Simulation summary

| Crystal | Case | Functional | Remark | Initial-state O 1s binding-energy shift (relative to its element's mean in the defect-free film) [eV] | Initial-state O 1s binding-energy shift (relative to the same atom without the defect) [eV] |
|---|---|---|---|---|---|
| InGaZnO$_{4}$ quenched into the amorphous state at 3 K ps⁻¹ | O atom (bonded to 1 In, 1 Ga and 1 Zn; to 1 In and 3 Zn without the defect; 1.64 Å from the defect) at an O vacancy holding one H (charge +1; as H on metal; the missing O was bonded to 1 In, 1 Ga and 1 Zn; nearest metals In at 1.7 Å, Ga at 2.1 Å, Zn at 2.2 Å, Zn at 2.8 Å and Ga at 3.0 Å) | DFT-r2SCAN | not checked against measurements; a learned potential made the glass; without the cell's charged background, about 0.2 eV higher per unit of positive charge; with the core hole its sign may differ | -0.54 | -0.34 |